Within ωB97M-V/SMD//B3LYP-D4, Zr–N bond scission by HCl(aq) in the Zr(OH)3-NHZr(OH)3 cluster model of an oxidized Zr nitride surface (via initial addition of the incoming ligand to the metal, 1 M etchant as a preformed complex, 3 added explicit waters) (remark: this method missed its lab check; includes the metal's uptake of water; the metal may hold too few waters; forms with a further bridge, which can be much lower, were left out) is found to have an electronic energy of the reactant complex relative to the isolated reactants of -244.7 kJ/mol, an electronic energy of TS1 (Zr–Cl bond formation) relative to the isolated reactants of -215.7 kJ/mol, an INT electronic energy vs. separated reactants (non-water ligand added to metal, target bond unbroken) of -252.3 kJ/mol and a relative electronic energy of the product complex (separated reactants set to zero) of -290.4 kJ/mol.